(dimethylamino)trimethylsilane adsorbed on Si(100)-(2×1):OH,H (one pair per dimer, OH confined to one side of the dimer row) (1.18 nm² periodic slab model) was studied in transition-state theory on rev-vdW-DF2//r2SCAN+rVV10 (remark: not checked against measurements), where its Arrhenius activation energy of molecular desorption (250 °C) equals 0.73 eV, its log10 of the rate constant of molecular desorption in s⁻¹ (150 °C) equals 9.3, its log10 of the rate constant of molecular desorption in s⁻¹ (250 °C) equals 10.9, its log10 of the rate constant of molecular desorption in s⁻¹ (350 °C) equals 12.0 and its log10 of the rate constant of molecular desorption in s⁻¹ (450 °C) equals 12.8.
Na on Hf's site in HfZrO4 (P21) (an ordered alloy) was studied in DD-RSH-CAM, where its transition level above valence band (0/-1) equals 1.80 eV, its transition level below conduction band (0/-1) equals 4.94 eV, its transition level above valence band (-1/-3) equals 2.24 eV and its transition level below conduction band (-1/-3) equals 4.51 eV.
Within ωB97M-V//ωB97X-D3(BJ), the gas-phase dissociation NiH(acac)⁺ → Ni(acac) + H⁺ (acac: acetylacetonato) (remark: not checked against measurements) is found to have a dissociation energy at 0 K of 7.45 eV.
Within r2SCAN-D4/SMD//B3LYP-D4 with no outer waters, the reaction of [Mg(H2O)6]²⁺ with HPO4²⁻ in water to give [Mg(HPO4)(H2O)5] and H2O (ligand, in any protonation state: phosphate) (remark: the same calculation in ωB97M-V/SMD missed its lab check; the method's mean absolute error on like measurements is 8.8 log units) is found to have a log10 of the binding constant at 25 °C of 12.0.
Within ωB97M-V/SMD//B3LYP-D4, bond-breaking attack by water, assisted by H2NCH2CH2NH2, on the Si–O bond of the low-k SiOCH model cluster Si(OSiH3)2(CH3)–OSiH3 in the aqueous phase (3 extra explicit H2O, [etchant] = 1 M, associative alternative to the lowest pathway found) (remark: this method missed its lab check) is found to have a Gibbs energy barrier at 25 °C (largest rise from the reactants or any minimum reached first) of 66.2 kJ/mol.
one Hf atom on free-standing monolayer 1H-TaS2 with two S vacancies, one in each face and as close as they can be (where it lands) was studied in rev-vdW-DF2 (remark: the same calculation in r2SCAN+rVV10 missed its lab check), where its distance from the sheet's mid-plane equals 2.20 Å.
Within PBE0-D3(BJ), the gas-phase reaction WCl2(NMe2)4 → WCl(NMe2)4 + Cl is found to have a W-Cl distance to the leaving ligand in the reactant of 2.425 Å, a total Wiberg-Mayer bond order to the leaving ligand of 0.60, a relaxed force constant of the bond that breaks of 130 N/m, a Bader charge on the leaving ligand in the reactant of -0.64 e and an electronic dissociation energy to unrelaxed fragments of 388 kJ/mol.
Within a mean-field microkinetic model on r2SCAN+rVV10//rev-vdW-DF2 (worse than guessing on published processes), thermal ALD of Mo3Si on Si-terminated Mo3Si(110) from MoF6, then SiH3CH3 (doses: 10 Pa for 2 s then 100 Pa for 10 s, with 5 s purges) (remark: this model missed its lab check; saturation is unsure, as dense layers rebuild the surface; no growth of Mo3Si, with solid C favoured; that may be false, as this functional puts deposition too far uphill) is found to have a net Mo growth per cycle (300 °C) of 0.00 atoms/nm², a net Si growth per cycle (300 °C) of 0.00 atoms/nm², a net Mo growth per cycle (400 °C) of 0.00 atoms/nm² and a net Si growth per cycle (400 °C) of 0.00 atoms/nm².